4H-SiC, nickel substituting for silicon (NiSi), 4H polytype, charge +1, spin 1/2, on the hexagonal site of Si, about Cs symmetry, nucleus: C with 4 Si at 1.88 to 1.89 Å, 4.74 Å from the atom with the most spin, mean of 2 alike | HSE06 | isotropic ¹³C hyperfine coupling a 7.39 MHz | axial ¹³C hyperfine coupling b (A∥ = a + 2b) 1.82 MHz | net spin on the atom (in its Voronoi cell) 0.015 electrons | net s spin on the atom (in its PAW sphere) 0.001 electrons | net p spin on the atom (in its PAW sphere) 0.009 electrons
diamond (C), pair made of a lattice vacancy and the hydrogen interstitial (V<sub>C</sub>–H<sub>i</sub>), charge 0, spin 3/2, about C3v symmetry, nucleus: C with 1 H at 1.12 Å and 3 C at 1.52 Å, 2.73 Å from the atom with the most spin | DD-PBE0 on HSE06 geometries (remark: a state with opposed spins is lower; not HSE06's ground state) | isotropic ¹³C hyperfine coupling a 29.1 MHz | axial ¹³C hyperfine coupling b (A∥ = a + 2b) 6.49 MHz | net spin on the atom (in its Voronoi cell) 0.112 electrons
alpha-quartz SiO<sub>2</sub> [No. 154], pair made of carbon substituting for silicon and carbon substituting for silicon (CSi–CSi), charge +1, spin 1/2, about C1 symmetry, nucleus: C with 3 O at 1.27 to 1.28 Å, part of the defect, 3.99 Å from the atom with the most spin | PBEsol on HSE06 geometries | isotropic ¹³C hyperfine coupling a 0.00 MHz | axial ¹³C hyperfine coupling b (A∥ = a + 2b) 0.27 MHz | net spin on the atom (in its Voronoi cell) 0.000 electrons
β-Si3N4 [P63/m], B on Si's site next to C on Si's site, charge +1, spin 1, about Cs symmetry, nucleus: C with 3 N at 1.37 to 1.39 Å, part of the defect, 2.85 Å from the atom with the most spin | r2SCAN on HSE06 geometries (remark: in a test radical the isotropic part was over 25% off the all-electron value) | isotropic ¹³C hyperfine coupling a 0.55 MHz | axial ¹³C hyperfine coupling b (A∥ = a + 2b) 0.61 MHz
diamond cubic Si [No. 227], pair made of substitutional gold and substitutional carbon (AuSi–CSi), charge 0, spin 1/2, about Cs symmetry, nucleus: C with 3 Si at 1.93 Å and 1 Au at 2.23 Å, part of the defect, 4.08 Å from the atom with the most spin | r2SCAN on HSE06 geometries (remark: in a test radical the isotropic part was over 25% off the all-electron value) | isotropic ¹³C hyperfine coupling a -2.58 MHz | axial ¹³C hyperfine coupling b (A∥ = a + 2b) 2.31 MHz